Formula; Symmetry; Case; Method; Remark; Result
roquesite (copper indium sulfide); -; Zr_In center, 1 in 8; GGA-PBEsol; doubtful: the moment doesn't fit the electron count, so bands are partly filled on this k-mesh; "net spin magnetisation per cell 0.778 μB; highest spin magnetic moment among all atomic sites 0.290 μB"
SrCaI4; P2/m; sheet, 1 layer; HSE06+D3; -; cleavage energy 0.11 J/m^2
FrPtF₆; #166; Ag_Pt center, 1 in 4; GGA-PBEsol; -; "a-axis length 5.745 angstrom; c-axis length 15.85 angstrom; ⟨dNN⟩ (dopant site, 6-fold coordination) 1.897 angstrom; volume change per atom 0.177 %"
InRhF6; C2/m; -; rVV10; doubtful; hole effective mass mh* harmonically averaged over directions 8.379 m₀
TaV3Cr2Co2; I4mm; -; GGA-PBEsol; -; "ν_VRH 0.359; longitudinal wave velocity of the polycrystalline aggregate 5.871 km s⁻¹; vt (polycrystal) 2.751 km s⁻¹; Debye temperature (elastic) 399.0 K"
RuInI6; C2; sheet, 2 layers; rev-vdW-DF2; -; "average nearest-neighbor distance 2.723 angstrom; height difference Δz between the highest and lowest atoms 9.655 angstrom; average spacing between neighboring layers 6.467 angstrom"
V₂Mo₂C₃; #12; -; r²SCAN; -; min. internuclear distance 2.016 angstrom
Sr2IrCu3Ga4; P-4m2; neutral Ir interstitial, 30-atom cell, from the pure elements; GGA-PBEsol; -; E_form 0.87 eV